Computed values

Task: estimate the HSE06 result for Cs2MgCl4(100) surface (Pnma, orthorhombic) (outermost layer Cs, subsurface 2 Cl, Cl, Mg and Cs, from the bulk band edges).
Answer: electron affinity 1.3 eV

Q: What does HSE06 give for the (210) surface of InAlCl4 (Pnma) (ending in Cl over Cl and Cl, from the bulk band edges)?
A: The electron affinity is 2.6 eV.

Task: estimate the HSE06 result for lanthanum yttrium oxide(111) surface (Ibca, orthorhombic) (outermost layer 2 O, subsurface O, from the bulk band edges).
Answer: electron affinity 1.0 eV

Task: estimate the r²SCAN result for PbTi2O5(011) surface (Pmmn, orthorhombic) (outermost layer O, subsurface Pb, from the bulk band edges).
Answer: electron affinity 3.2 eV

Task: estimate the r²SCAN result for Ag2GaBSe4(102) surface (I-4, tetragonal) (outermost layer Se, subsurface Ag2GaBSe, from the bulk band edges).
Answer: electron affinity 4.3 eV

Task: estimate the r²SCAN result for the (001) surface of Bi2PdO4 (P4/ncc) (ending in PdO4 over 4 Bi, from the bulk band edges).
Answer: electron affinity 3.9 eV

Task: estimate the HSE06 result for Sr2Ir(OH)8(100) surface (P2_1/c, monoclinic) (outermost layer H (out of OH), subsurface O, H, O (out of OH) and Sr, from the bulk band edges).
Answer: electron affinity 3.4 eV

Task: estimate the HSE06 result for Cu2UO2(PO4)2(001) surface (C2/m, monoclinic) (outermost layer a half-occupied layer of Cu, subsurface O, from the bulk band edges).
Answer: electron affinity 4.2 eV

Q: What does r²SCAN give for ZrAuIn(311) surface (F-43m, cubic) (outermost layer a half-occupied layer of Au, subsurface Zr, from the bulk band edges)?
A: The electron affinity is 3.3 eV.

Task: estimate the HSE06 result for ordered AgGa0.5Al0.5Se2(102) surface (I-4, tetragonal) (outermost layer Se, subsurface Ag2GaAlSe2, from the bulk band edges).
Answer: electron affinity 4.3 eV

Task: estimate the r²SCAN result for ordered CuGaTe0.5Se1.5(110) surface (C2, monoclinic) (outermost layer Se, subsurface Ga and Se, from the bulk band edges).
Answer: electron affinity 4.6 eV

Task: estimate the HSE06 result for Zn2Fe3RhO8(01-12) surface (R-3m, rhombohedral) (outermost layer a half-occupied layer of Zn, subsurface 2 O, from the bulk band edges).
Answer: electron affinity 3.6 eV

Task: estimate the HSE06 result for Cu2CdSiTeSe3(110) surface (Cm, monoclinic) (outermost layer a half-occupied layer of Cd, subsurface Se, from the bulk band edges).
Answer: electron affinity 4.2 eV

Q: What does HSE06 give for Y2MoO6(001) surface (P4_2/mnm, tetragonal) (outermost layer Y, subsurface 2 O, from the bulk band edges)?
A: The electron affinity is 1.5 eV.

Q: What does HSE06 give for thallium aluminum sulfate(01-12) surface (P-3m1, trigonal) (outermost layer O, subsurface O, S, 2 O, O, TlAl, O and S, from the bulk band edges)?
A: The electron affinity is 1.9 eV.

Task: estimate the r²SCAN result for BaPt4As6(11-1) surface (C2/c, monoclinic) (outermost layer a half-occupied layer of Ba, subsurface As, from the bulk band edges).
Answer: electron affinity 3.8 eV

Task: estimate the r²SCAN result for the (110) surface of MgBeSn2P4 (I-4) (ending in BeSnP2 over P, from the bulk band edges).
Answer: electron affinity 4.3 eV

Q: What does HSE06 give for the (01-15) surface of Ni2Ge(BO3)2 (R-3) (ending in O over NiBO2, from the bulk band edges)?
A: The electron affinity is 2.2 eV.

Q: What does HSE06 give for vacancy-ordered double perovskite cesium hafnium iodide(110) surface (outermost layer a half-occupied layer of I, subsurface Cs2HfI2, from the bulk band edges)?
A: The electron affinity is 3.5 eV.

Task: estimate the HSE06 result for AgCd2InS4(101) surface (I-42m, tetragonal) (outermost layer a half-occupied layer of Ag, subsurface S, from the bulk band edges).
Answer: electron affinity 4.7 eV

Q: What does HSE06 give for B2AsP(101) surface (I-42d, tetragonal) (outermost layer a half-occupied layer of B, subsurface As, from the bulk band edges)?
A: The electron affinity is 3.5 eV.

Task: estimate the r2SCAN+rVV10 result for Cs6GaSb3(001) surface (P2_1/m, monoclinic) (outermost layer Cs, subsurface Cs and Sb, from the bulk band edges).
Answer: electron affinity 0.9 eV

Task: estimate the r2SCAN+rVV10 result for AuP10(011) surface (P-1, triclinic) (outermost layer P, subsurface 3 P, from the bulk band edges).
Answer: electron affinity 4.0 eV

Q: What does HSE06 give for NH4CoPO4·H2O(110) surface (Pmn2_1, orthorhombic) (outermost layer H, subsurface a half-occupied layer of H, O and O, from the bulk band edges)?
A: The electron affinity is 1.2 eV.

Task: estimate the HSE06 result for the (100) surface of LaNiBi (F-43m) (ending in half a plane of Ni over LaBi, from the bulk band edges).
Answer: electron affinity 3.1 eV

Q: What does HSE06 give for ordered Mg0.125Zn0.875O(010) surface (Cm, monoclinic) (outermost layer Zn4O4, subsurface MgZn3O4, from the bulk band edges)?
A: The electron affinity is 4.3 eV.

Task: estimate the r2SCAN+rVV10 result for CuInTeS(011) surface (I2_12_12_1, orthorhombic) (outermost layer Te, subsurface In, from the bulk band edges).
Answer: electron affinity 4.6 eV

Q: What does HSE06 give for potassium difluorophosphate(100) surface (Pnma, orthorhombic) (outermost layer a half-occupied layer of F, subsurface K, from the bulk band edges)?
A: The electron affinity is 0.9 eV.

Q: What does HSE06 give for C7H3NO4Pb(100) surface (P2_1/c, monoclinic) (outermost layer a half-occupied layer of H, subsurface H, from the bulk band edges)?
A: The electron affinity is 1.9 eV.

Q: What does HSE06 give for Sr2YSbO6(10-14) surface (R-3, rhombohedral) (outermost layer O, subsurface O and Sr2YSbO2, from the bulk band edges)?
A: The electron affinity is 1.5 eV.

Task: estimate the HSE06 result for cesium tetrathiotungstate(101) surface (Pnma, orthorhombic) (outermost layer 2 S, subsurface Cs, from the bulk band edges).
Answer: electron affinity 3.0 eV

Q: What does r²SCAN give for SrAu2O4(110) surface (I4_1/a, tetragonal) (outermost layer a half-occupied layer of Au, subsurface O, from the bulk band edges)?
A: The electron affinity is 4.5 eV.